1. cubic Ir (iridium) [Fm-3m], Sb solute: optB86b-vdW on r2SCAN geometries (remark: the same calculation in r2SCAN missed its lab check on differences between solutes) equilibrium activation energy of diffusion by vacancies, from its most stable site 3.77 eV